Calculated properties

- Fr3CuAg2Sb2 (space group C2/m): PET-MAD-S 1.6 (machine-learned potential) (remark: doubtful: the cell and its end members may not have kept one structure) ΔH_mix relative to Fr3Ag3Sb2 (R-3m) and Fr3Cu3Sb2 (R-3m) -1.058 meV per atom